According to r2SCAN on HSE06 geometries, Ti on Al's site next to interstitial H in wurtzite AlN (P63mc) (charge -2, spin 1, about Cs symmetry, nucleus: N with 3 Al at 1.81 to 1.84 Å and 1 Ti at 2.19 Å, 2.19 Å from the atom with the most spin) has a quadrupole coupling eQVzz/h of ¹⁴N of -0.24 MHz and a net spin on the atom (in its Voronoi cell) of 0.051 electrons.